First-principles data

We ran rev-vdW-DF2 on Ru(CH2CHCHCH2)(CO)3 adsorbed on Ru(0001) precovered with 7.5 CO per nm² (1.59 nm² cell) and found that its shortest bond from adsorbate Ru to surface Ru is 2.62 Å, its shortest bond from adsorbate C to surface Ru is 2.03 Å, its shortest bond from adsorbate O to surface Ru is 2.18 Å, its longest Ru-C bond length within the adsorbate is 2.28 Å, its longest C-C bond length within the adsorbate is 1.43 Å and its longest C-O bond length within the adsorbate is 1.24 Å. When the aqueous equilibrium [Pb(C2H4NO2)(H2O)3]⁺ + C2H4NO2⁻ ⇌ [Pb(C2H4NO2)2] + 3 H2O (ligand, in any protonation state: glycinate) is calculated with LC-ωPBE-D3(BJ)/SMD//B3LYP-D4 with no outer waters (remark: the same calculation in ωB97M-V/SMD missed its lab check; the method's mean absolute error on like measurements is 10.4 log units), the log10 of the binding constant at 25 °C is 11.6. When the Cu_Zn–Li_i center in wurtzite ZnO in P6_3mc (charge +1, spin 1/2, about C1 symmetry, nucleus: O with 4 Zn at 1.96 to 1.98 Å, 4.79 Å from the atom with the most spin) is calculated with DD-PBE0 on HSE06 geometries, the isotropic ¹⁷O hyperfine coupling a is -1.17 MHz, the axial ¹⁷O hyperfine coupling b (A∥ = a + 2b) is -0.60 MHz, the quadrupole coupling eQVzz/h of ¹⁷O is 0.17 MHz and the net spin on the atom (in its Voronoi cell) is 0.003 electrons. When F-43m BP with [Ge_P] = 1.3×10²¹ cm⁻³ (3.12% of P sites) (regularly spaced neutral dopants, constrained to the pristine r2SCAN cell, no SO coupling) is calculated with HSE06 on r2SCAN geometries (remark: this method missed its lab check), the computed change in the band gap on doping (between the host-like band edges) is -0.161 eV. When CH3CHOH adsorbed on Rh(111) precovered with 1.9 (Cp) per nm² (1.57 nm² cell) is calculated with RPBE//rev-vdW-DF2 (remark: the same calculation in rev-vdW-DF2 missed its lab check on clean surfaces; the clean surface's cell may differ in width), the change in adsorption energy from the clean surface (positive if weaker) is 0.25 eV. We ran PBEsol on HSE06 geometries on the O_i–O_i center in polar orthorhombic HfO2 in Pca2_1 (+1 charge state, S = 1/2, symmetry close to C1) (remark: this charge is never the stable one; the electron may be partly the host's own) and found that its net spin on all the Hf atoms is 0.00 electrons and its net spin on all the O atoms is 1.00 electrons. We ran hybrid DFT (HSE06) on a Re_Ga center in β-Ga2O3 in C2/m (charge +1, spin 3/2, on the Ga site with 6 O at a mean 2.00 Å, about Cs symmetry, nucleus: Ga with 6 O at 1.91 to 2.13 Å, 3.11 Å from the atom with the most spin, mean of 2 alike) (remark: the isotropic part lacks core polarization) and found that its isotropic ⁶⁹Ga hyperfine coupling a is 48.0 MHz and its axial ⁶⁹Ga hyperfine coupling b (A∥ = a + 2b) is 1.27 MHz. We ran ωB97M-V//r2SCAN+rVV10 on the reaction Al(NMe2)* + 2 F* → Al vacancy + AlF2(NMe2)(g) at a top Al atom (originally bonded to 6 F) on α-AlF3(01-12) at its sixfold-coordinated site (surface area of 1.92 nm² per cell) (remark: not checked against measurements) and found that its desorption energy of the etch product is 5.26 eV. We ran DD-PBE0 on HSE06 geometries on the Hf_La–Hf_La center in hexagonal La2O3 (charge +1, spin 1/2, about C1 symmetry, nucleus: La with 7 O at 2.40 to 2.85 Å, 5.08 Å from the atom with the most spin) (remark: this charge is never the stable one) and found that its net spin on the atom (in its Voronoi cell) is 0.050 electrons. When a near-interface hydrogen interstitial in SiO2/Si(001) model 2 (1.4 Å deep on the Si side of interface 1, 2 Si bonds for q = +1, 1 Si bonds for q = -1, E_F = E_VBM(Si), μ from H2 molecules) is calculated with HISS (remark: one site in one model; not checked against measurements), the formation energy (charge +1) is -0.07 eV. When a 4-atom Au cluster on bare InP(110) (unreacted with the surface) is calculated with rev-vdW-DF2 (remark: the same calculation in r2SCAN+rVV10 missed its lab check; rests on an intact structure that is metastable against reacting with the surface; the flat form isn't level), the energy of the heaped or upright form less the flat-lying form is 0.59 eV. When an ordered monolayer of the phosphonic acid C2H7O3P (R-PO(OH)2 → RPO3H* + H*, R = ethyl, H* on a surface anion) on bare rutile TiO2(110) is calculated with rev-vdW-DF2 (remark: not checked against measurements; sensitive to the slab's thickness; a small difference, which magnifies errors; at one density or more, not every molecule is bonded to the surface; at one density or more, a proton has passed between the heads, so the equation gives their average form; at one density or more, protons moved, so the layer isn't quite the equation's product), the reaction energy per added molecule (on going from 3.49 to 5.23 per nm², negative if favourable) is -1.0 eV. When the reaction O-Ta(OEt)4* + H2O → O-Ta(OH)(OEt)3* + EtOH (co-reactant's ligand exchange; following O-H* + Ta(OEt)5 → O-Ta(OEt)4* + EtOH; the grafted Ta is bonded to one O and one OH of the surface) on α-cristobalite SiO2(101) surface with 4.9 single silanol groups/nm² (in-plane supercell area of 1.63 nm²) is calculated with r2SCAN+rVV10 (remark: this method missed its lab check on barriers; the path ends above the lowest product, and the step's own rise may be far lower), the overall barrier (largest rise from any state to a later one, desorption included) is 1.57 eV. When the surface reaction MoBr4* + SiI3* → MoBr3* + SiBrI3* on an Mo/Si-terminated (110) slab of tetragonal MoSi2 is calculated with harmonic transition-state theory on RPBE//rev-vdW-DF2, the log10 of the forward rate constant in s⁻¹ (200 °C, per site at unit coverages) is -0.5, the log10 of the forward rate constant in s⁻¹ (300 °C, per site at unit coverages) is 1.8, the log10 of the forward rate constant in s⁻¹ (400 °C, per site at unit coverages) is 3.5 and the log10 of the backward rate constant in s⁻¹ (300 °C, per site at unit coverages) is 9.4. When reacted InMe3 (split into C2H7InO (with OH from the slab, with no bond to the surface) and CH3 (on Si)) on Si(111), with one OH on each top Si atom (coverage 0.87 per nm²) is calculated with r2SCAN on r2SCAN+rVV10 geometries (remark: an idealized termination; other products may be lower), the shift of the vacuum level by the adsorbate (relative to the adsorbate-free surface) is -0.46 eV. When an In atom (neighbours O at 2.09, 2.11, 2.15, 2.17 and 2.34 Å; nearest metal Ga at 3.04 Å; 4.83 Å from the defect) at an O vacancy with two H 2.4 and 2.7 Å away (charge +1; as H2; the missing O was bonded to 1 In, 1 Ga and 1 Zn; the metals nearest to the vacant site are Ga at 2.0 Å, Zn at 2.0 Å, In at 2.9 Å, Ga at 3.1 Å and Ga at 3.2 Å) in amorphous In-Ga-Zn oxide (In:Ga:Zn = 1:2:1) is calculated with DFT (r2SCAN) (remark: a learned potential made the glass; this form is never the stable one in HSE06), the net s spin on the atom (in its PAW sphere) is 0.004 electrons, the net p spin on the atom (in its PAW sphere) is 0.000 electrons and the net d spin on the atom (in its PAW sphere) is 0.000 electrons.